{"formula": "GaN", "case": "In-F pair (In_Ga–F_N), charge +1, spin 1/2, about Cs symmetry, nucleus: N with 3 Ga at 1.92 to 1.93 Å and 1 In at 2.12 Å, 2.12 Å from the atom with the most spin, mean of 2 alike", "xc": "HSE06", "remark": "this charge is never the stable one", "isotropic hyperfine parameter A_iso of ¹⁴N [MHz]": 18.1, "dipolar hyperfine coupling T of ¹⁴N (A∥ = A_iso + 2T) [MHz]": 2.96, "C_Q(¹⁴N) [MHz]": -0.23, "asymmetry parameter of the electric-field-gradient (EFG) tensor": 0.48, "integrated spin magnetization in the atom's Voronoi volume [electrons]": 0.060, "integrated s spin density inside the atomic PAW sphere [electrons]": 0.006}
{"formula": "AlN", "case": "Ni at the Al position, charge -1, spin 1, about Cs symmetry, nucleus: N with 3 Al at 1.85 Å and 1 Ni at 2.03 Å, 2.03 Å from the atom with the most spin", "xc": "PBEsol on HSE06 geometries", "isotropic hyperfine parameter A_iso of ¹⁴N [MHz]": 7.91, "dipolar hyperfine coupling T of ¹⁴N (A∥ = A_iso + 2T) [MHz]": 2.92, "C_Q(¹⁴N) [MHz]": 1.16, "integrated spin magnetization in the atom's Voronoi volume [electrons]": 0.123}
{"formula": "h-BN", "sg": "P6₃/mmc", "case": "N-Mg pair (N_B–Mg_B), at the measured lattice, charge +2, spin 1/2, about C1 symmetry, nucleus: N with 3 N at 1.27 to 1.36 Å, part of the defect, 4.04 Å from the atom with the most spin", "xc": "HSE06", "isotropic hyperfine parameter A_iso of ¹⁴N [MHz]": -0.37, "dipolar hyperfine coupling T of ¹⁴N (A∥ = A_iso + 2T) [MHz]": -0.41, "C_Q(¹⁴N) [MHz]": 0.91, "asymmetry parameter of the electric-field-gradient (EFG) tensor": 0.28, "integrated spin magnetization in the atom's Voronoi volume [electrons]": -0.004, "integrated p spin density inside the atomic PAW sphere [electrons]": -0.003}